DFT results

rhombohedral KGeP (R3m)
functional: PBEsol
incompressibility: 39 GPa

tetragonal TiTa$_2$Mn$_3$ (P4/mmm)
functional: PET-OMat-S (machine-learned potential)
incompressibility: 205 GPa

orthorhombic MoWO$_5$ (Amm2)
functional: PBEsol
incompressibility: 236 GPa

trigonal SrCa$_2$As$_2$ (P$\bar{3}$m1)
functional: PBEsol
incompressibility: 39 GPa

MoPd6Zn (P4/mmm)
functional: HSE06
incompressibility: 188 GPa

orthorhombic YRhC$_2$ (Amm2)
functional: PBEsol
incompressibility: 167 GPa

tetragonal CrWMo$_2$Pt$_8$ (I4/mmm)
functional: PBEsol
incompressibility: 282 GPa

Al2Ga2P2AsSb (Pmm2)
functional: GFN1-xTB (tight binding)
incompressibility: 67 GPa